Calculated properties

- amorphous GaZnO_x (Ga/Zn = 5/1), Zn atom (neighbours O at 1.96, 1.96, 2.07 and 2.08 Å; nearest metal Ga at 2.92 Å; 3.93 Å from the defect) at an O vacancy (charge +2; the missing O was bonded to 3 Ga; nearest metals Ga at 1.5 Å, Ga at 2.0 Å, Ga at 2.8 Å, Ga at 3.0 Å and Ga at 3.4 Å): r²SCAN (remark: not checked against measurements; a learned potential made the glass; without the cell's charged background, about 0.2 eV higher per unit of positive charge; with the core hole its sign may differ) initial-state Zn 1s binding-energy shift (relative to its element's mean in the defect-free film) -0.29 eV, initial-state Zn 1s binding-energy shift (relative to the same atom without the defect) -0.44 eV
- free-standing β-Ga2O3 (100) slab (C2/m phase) with 6 cation layers, indexed on a 12.2 × 3.0 × 5.8 Å cell, 2×1 cell, bare, doped with 1 Si for Ga and 1 N for O per 35 Å² cell, dopants in the second cation layer: r²SCAN+rVV10 (remark: not checked against measurements; the k-mesh can miss a band edge) ionisation energy (face near the dopants) 6.61 eV, ionisation energy (far face) 7.29 eV, electron affinity (face near the dopants) 4.00 eV, electron affinity (far face) 4.68 eV, calculated band gap (counting any surface states) 2.61 eV
- gas-phase dissociation AlMe3(py) → AlMe3 + pyridine, py: pyridine: CCSD(T)//ωB97X-D3(BJ) (remark: not checked against measurements) bond dissociation energy at 0 K 1.14 eV
- amorphous InGaO_x (In/Ga = 1/1), Ga atom (with a share of the trapped electrons; neighbours O at 1.84, 1.92 and 1.96 Å; nearest metal In at 2.62 Å; 1.5 Å from the defect) at an O vacancy holding one H (charge -1; as H on metal; the missing O was bonded to 2 In and 1 Ga; nearest metals Ga at 1.5 Å, In at 1.8 Å, In at 2.3 Å, Ga at 3.0 Å and Ga at 3.3 Å): HSE06 ΔSCF on r²SCAN geometries (remark: not checked against measurements; a learned potential made the glass; it may ionize in a larger cell; metals trap two of the electrons, and in HSE06 such forms are almost never as stable as charge +1; without the cell's charged background, about 0.2 eV higher per unit of positive charge) core-level Ga 2p binding-energy shift (relative to its element's mean in the defect-free film) -0.47 eV
- (100) facet of δ-ZnCl2, reaction Zn* + 2 Cl* + HI(g) → Zn vacancy + ZnClI(g) + HCl(g) at a top Zn atom (originally bonded to 4 Cl), in-plane supercell area: 1.82 nm2: ωB97M-V//r²SCAN+rVV10 (remark: r2SCAN+rVV10 missed its lab check on which materials etch) overall reaction energy per atom removed 2.26 eV
- zinc-blende GaP (F-43m, cubic), H_i-V_P pair, charge +2, atom: Ga with 1 H at 1.63 Å and 3 P at 2.36 Å, 1.6 Å from the defect: r²SCAN Bader charge of Ga (ground state) 0.83 e, change in the Bader charge of Ga (from the perfect crystal) 0.03 e
- cubic Zn4SeS3 (P-43m, cubic), point defect C_Se, ordered phase of the alloy: HSE distance from the C atom to its nearest neighbour, S (charge +4) 1.67 Å, displacement of the C atom from the lattice site (charge +4) 2.40 Å, distance from the C atom to its nearest neighbour, S (charge +3) 1.77 Å, displacement of the C atom from the lattice site (charge +3) 2.32 Å, distance from the C atom to its nearest neighbour, S (charge +2) 1.70 Å, displacement of the C atom from the lattice site (charge +2) 1.23 Å
- hydroxylated m-HfO2(-111) with terminal and bridging OH coverages of 2.3 and 2.3 nm⁻², surface Hf atom (bonded to 6 O; 2.1 Å below the adsorbate-free surface's top heavy atom) beside reacted Ta(NtBu)(NEt2)3 (turned into C16H40N4Ta (with H from the slab, on O)), adsorption density 0.57 nm⁻²: r²SCAN ΔSCF on r²SCAN+rVV10 geometries (remark: its lab check passed, but had no case like this; other products may be lower; less sure for a transition metal in a compound) initial-state part of the Hf 4f7/2 shift (relative to the substrate's own line) 0.15 eV
- solid Fe(C11H19Si)2 (C11H19Si has SMILES CC(C)(C)[Si](C)(C)[c-]1cccc1), molecular crystal, space group Pbcn, 4 formula units per primitive cell: rev-vdW-DF2 density 1.233 g/cm³, shortest lattice constant 7.038 Å, middle lattice constant 12.060 Å, longest lattice constant 26.307 Å
- H* on Co/Si-terminated CoSi(100) bearing 15.4 H* per nm², periodic surface cell of 1.56 square nanometres: optB88-vdW//rev-vdW-DF2 (remark: the same calculation in rev-vdW-DF2 missed its lab check on clean surfaces; the clean surface's cell may differ in width) change in adsorption energy from the clean surface (positive if weaker) 0.21 eV
- α-BeO, Li_Be-F_O pair, charge 0, atom: Li with 3 O at 1.79 to 1.80 Å and 1 F at 1.85 Å, part of the defect: r²SCAN Bader charge of Li (ground state) 0.82 e
- sinoite (Si2N2O), vanadium-for-Si substitution, charge -1, spin 1, about C1 symmetry, nucleus: O with 1 Si at 1.59 Å and 1 V at 1.81 Å, 1.81 Å from the atom with the most spin: HSE net p spin on the atom (in its PAW sphere) -0.003 electrons
- elementary step SiF2CH3* → CH3* + SiF2* on CoSi2(110) with mixed Co/Si termination: RPBE//rev-vdW-DF2 activation barrier from the adsorbed reactant 0.97 eV
- amorphous InZnO_x (In/Zn = 2/1), O atom (bonded to 2 In and 2 Zn at 2.02 to 2.16 Å), pristine structure from quench run 3: r²SCAN with semicore states (remark: such values missed their lab check; a learned potential made the glass; the sign means little, as η is near 1) quadrupole coupling C_Q of ¹⁷O 2.79 MHz
- initially bare Si(100), with buckled dimers (p(2×2)), then modified (added HBr: 6.8 per nm²), recoil ejection of H from the surface, kick along the outward normal to the H atom, which has 1 H-Si bond to the surface and lies 1.61 Å below the highest atom, 1.18 nm² cell at 0 K, one trajectory after a recoil of 4.032 eV: r²SCAN molecular dynamics kinetic energy of the H along the normal (at 31.17 fs) 0.22 eV
- amorphous GaZnO_x (Ga/Zn = 2/1), O atom (bonded to 1 Ga and 2 Zn; to 1 Ga and 3 Zn without the defect; 2.84 Å from the defect) at an O vacancy holding one H (charge +1; as H on metal; the missing O was bonded to 2 Ga and 1 Zn; nearest metals Zn at 1.7 Å, Ga at 1.8 Å, Ga at 3.1 Å, Ga at 3.3 Å and Ga at 3.3 Å): HSE06 on r²SCAN geometries (remark: such values missed their lab check; a learned potential made the glass) quadrupole coupling C_Q of ¹⁷O 4.39 MHz
- the aqueous cleavage of the Si-O bond of Si(OSiH3)(OH)2-OSiH3 (a cluster model of SiO2) by HF2⁻, no further explicit waters, etchant at 1 mol/L, associative path: r²SCAN-D4/SMD//B3LYP-D4 (remark: this method missed its lab check; the change with temperature is unreliable; with so few waters the barrier may be far off) log10 of the Eyring rate per bond in s⁻¹ (80 °C, 1 mol/L of etchant) 7.0
- amorphous Si3N4 with 4.3 F and 4.3 NH per nm², etch step (*N)SiF3 + Cl(g) → *N• + SiClF3(g) (Cl• breaking the last Si-N back bond, from the Si side; once the site has reacted with 2 HF), site with one Si atom initially bonded to three F (1.57, 1.58, 1.58 Å) and one N (1.67 Å), 1.16 nm² surface cell: transition-state theory on rev-vdW-DF2//r²SCAN+rVV10 (remark: r2SCAN+rVV10 missed its lab check on barriers; a higher saddle may lie on the way; its edge-sharing tetrahedra may be unusually reactive; one patch of a glass that a learned potential made; one site of one small amorphous model; semilocal DFT tends to lower or remove radicals' barriers; the products lie above the transition state; the surface is metastable, as it has a lower form) log10 of the rate constant of crossing the barrier in s⁻¹ (from the adsorbed state, 25 °C) -5.8, log10 of the rate constant of crossing the barrier in s⁻¹ (from the adsorbed state, 250 °C) 2.2, log10 of the rate constant of crossing the barrier in s⁻¹ (from the adsorbed state, 600 °C) 6.4
- α-AlF3(01-12) at its sixfold site, reaction Al(C2H5)2* + F* + Zn(C2H5)2(g) → Al(C2H5)3* + ZnF(C2H5)(g) at a top Al atom (originally bonded to 6 F), 1.92 nm² cell: rev-vdW-DF2//r²SCAN+rVV10 (remark: not checked against measurements; a state may be metastable) reaction energy of the ligand's uptake 1.69 eV
- third stable intermediate for F⁻ attack breaking the Si-Ge bond in water, SiH2(GeH3)-GeH3 cluster representing SiGe, 4 further explicit waters, etchant at 1 mol/L, associative path; at this point: with the bond broken and a new group on the center: ωB97M-V/SMD//B3LYP-D4 intrinsic atomic orbital charge on the central Si 0.94 e, intrinsic atomic orbital charge on the leaving Ge -0.41 e
- rutile SnO2 (P42/mnm, tetragonal), H_i-Zn_Sn pair, charge -1, C1 symmetry, local vibrational mode: the 2nd highest of 2, a bend or wag of H across its bond to O: HSE06 at r²SCAN's lattice harmonic wavenumber 1128 cm-1
- hydroxylated α-Al2O3(0001), with 5.1 terminal OH and 5.1 bridging OH per nm², surface O atom (bonded to 3 Al; 2.5 Å below the adsorbate-free surface's top heavy atom) beside intact adsorbed aniline, coverage 0.73 per nm²: r²SCAN+rVV10 (remark: at best metastable, as a reacted form is lower; a bond of the surface opens) shortest bond length O-Al 1.73 Å, longest bond length O-Al 1.83 Å
- α-cristobalite SiO2(101) with a single-silanol density of 4.9 nm⁻², reaction Zn-O-H* + SiH(NMe2)3 → Zn-O-SiH(NMe2)2* + HNMe2 (next cycle's ligand exchange; following O-H* + ZnMe2 → O-ZnMe* + CH4 and then O-ZnMe* + H2O → O-Zn(OH)* + CH4; the grafted Zn is bonded to one O and one OH of the surface), computational cell spanning 1.63 nm^2: r²SCAN+rVV10 (remark: the reference surface relaxed to a lower form) H-N distance at the transition state (a bond that the reaction forms) 1.03 Å, Si-O distance at the transition state (a bond that the reaction forms) 2.40 Å, O-H distance at the transition state (a bond that the reaction breaks) 2.12 Å, Si-N distance at the transition state (a bond that the reaction breaks) 1.88 Å
- the gas-phase ligand exchange SiH2(CH3)(N(CH3)2) + AlH3 → SiH3N(CH3)2 + AlH2(CH3): transition-state theory with Eckart tunneling on ωB97M-V//ωB97X-D3(BJ) (remark: not checked against measurements) log10 of the reaction probability per collision (100 °C, high-pressure limit) -13.6, log10 of the reaction probability per collision (200 °C, high-pressure limit) -11.8, log10 of the reaction probability per collision (300 °C, high-pressure limit) -10.6, log10 of the reaction probability per collision (400 °C, high-pressure limit) -9.8